Simulation summary

When gamma''-NbNi<sub>3</sub> (+1% axial strain in the [001] direction) is calculated with r²SCAN, the average transverse strain is -0.332 %.

We ran r²SCAN on LaCdIn<sub>2</sub>Al<sub>4</sub> (P4/mmm) (+3% axial strain in the [110] direction) and found that its average transverse strain is -1.073 %.

We ran r²SCAN on ScInN<sub>2</sub> (P3m1) (-1.2% axial strain in the [0001] direction) and found that its average transverse strain is 0.396 %.

When ZrNbO<sub>4</sub> (R-3m) (+2% axial strain in the [0001] direction) is calculated with r²SCAN, the average transverse strain is -0.799 %.

When Ba<sub>2</sub>Pd<sub>6</sub>GaAs (R-3m) (-1.5% axial strain in the [0001] direction) is calculated with r²SCAN, the average transverse strain is 0.520 %.

We ran r2SCAN+D3(BJ) on In<sub>5</sub>Ga<sub>3</sub>Se<sub>8</sub> (P3m1) (-1% axial strain in the [11-20] direction) and found that its average transverse strain is 0.236 %.

We ran GGA-PBEsol on hcp Ni (P63/mmc) (-1.5% uniaxial strain along [0001]) and found that its average transverse strain is 0.444 %.

We ran HSE on Y<sub>6</sub>WO<sub>12</sub> (R-3) (+1% axial strain in the [0001] direction) and found that its average transverse strain is -0.263 %.

We ran r²SCAN on Pb<sub>3</sub>CdSe<sub>4</sub> (P4/mmm) (-4.5% axial strain in the [110] direction) and found that its average transverse strain is 0.578 %.

When Co<sub>8</sub>Pt (I4/mmm) (+0.5% axial strain in the [110] direction) is calculated with GGA-PBEsol, the average transverse strain is -0.183 %.

When tetragonal hafnium oxide (+1.6% axial strain in the [110] direction) is calculated with HSE, the average transverse strain is -0.278 %.

When Zn<sub>5</sub>In<sub>2</sub>S<sub>8</sub> (I-4m2) (-0.8% axial strain in the [110] direction) is calculated with HSE, the average transverse strain is 0.332 %.

When InPd<sub>6</sub>Te (P4/mmm) (-1% axial strain in the [110] direction) is calculated with r²SCAN, the average transverse strain is 0.363 %.

We ran HSE on SrCaTe<sub>4</sub> (P4/nbm) (+0.8% axial strain in the [110] direction) and found that its average transverse strain is -0.120 %.

We ran r²SCAN on Ni<sub>2</sub>In<sub>3</sub> (P-3m1) (+2.4% axial strain in the [0001] direction) and found that its average transverse strain is -0.569 %.

When MgPbSSe (R3m) (+2.4% axial strain in the [0001] direction) is calculated with GGA-PBEsol, the average transverse strain is -0.762 %.